Calculated properties

tetragonal KLaRuO$_{4}$ [I4mm, no. 107] by SevenNet-0 (machine-learned potential) (remark: without LO-TO splitting) => ω$_{max}$(Γ) 505 1/cm